First-principles data

| Crystal | Case | Theory | Remark | WF [eV] |
|---|---|---|---|---|
| TiSnSe4 | 2D sheet, biaxial strain ε∥ = +2.4% | DFT-PBEsol | - | 5.99 |
| CdCu3O4 | 2D sheet | RPBE | doubtful | 4.88 |
| ReSTe | 2D sheet | DFT (LDA) | doubtful | 4.00 |
| HfSnSe2S2 | 2D sheet | DFT-PBE | doubtful | 6.01 |
| KGaSSe | 2D sheet | MS2 | doubtful | 7.31 |
| MoVS4 | 2D sheet, uniaxial ΔL/L0 = -1% along the in-plane direction orthogonal to a shortest lattice vector | DFT (r2SCAN) | - | 6.11 |
| nickelous oxide | 2D sheet | PW91 | - | 5.00 |
| AgBiPCl | 2D sheet, biaxial strain ε∥ = -1% | DFT-PBEsol | doubtful | 3.88 |
| MoReSe4 | 2D sheet | DFT-PBEsol | - | 4.34 |
| SnSSe | sheet, on the lattice of WSSe | DFT-PBE | - | 5.24 |
| CdNiTiTe4 | 2D sheet | WC | doubtful | 4.66 |
| tantalum(IV) selenide | 2D sheet, using the TaS2 cell parameters | DFT (r2SCAN) | - | 4.73 |